DFT results

Crystal, Method, Smallest bond length between O of the adsorbate and Al of the surface [angstrom], "r_max(O–H), adsorbate-internal bonds [angstrom]"
H₂O surface species on a Ni₂Al₃(101̄1) slab with aluminum termination, rev-vdW-DF2, 2.04, 0.99